DFT results

1. ScSbSe₂Te, isolated sheet: HSEsol calculated bandgap energy 1.6 eV
2. IrVO₄ in #109: DFT (r2SCAN) net spin moment 0.3 μB/atom
3. GaAuSeTe, isolated sheet: CHGNet 0.3.0 (machine-learned potential) average in-plane Young's modulus of the sheet 18.13 N/m
4. SnGe₃ in #186: DFT (r2SCAN) min. optical phonon freq. at Γ (imag. as negative) 41.50 cm^-1
5. NbRuSr₂O₆ in #12: DFT-PBE density of states N(E) averaged over approximately EF ± 0.2 eV 0.315 states/eV per atom, spin polarization P close to the Fermi level -82.25 %, highest spin magnetic moment among all atomic sites 0.796 μB
6. GaB₇N₈ in #44: MACE-MPA-0 (machine-learned potential) (remark: doubtful: it includes the strain energy of another functional's geometry) ΔHf -0.9 eV per atom
7. Al4NbC4 in P-3m1: rev-vdW-DF2 (remark: doubtful: it includes the strain energy of another functional's geometry) ΔHf -0.2 eV per atom
8. Al₃In₃P₄As₂ in #8, +0.8% biaxial strain parallel to (010): DFT-PBEsol lattice constant a 15.15 Å, unit-cell edge length b 4.033 Å, c 9.737 Å, density 4.056 g/cm^3, mean nearest-neighbor separation 2.436 Å, distance from phosphorus to the closest atom in its first coordination shell 2.370 Å